First-principles data

When the (11-20) facet of MgCdTe2 (R3m, #160) is calculated with r2SCAN+rVV10, the surface formation energy is 0.42 J m⁻².
We ran r2SCAN+rVV10 on Y3AlBr3 (Pm-3m) and found that its compression modulus is 52 GPa.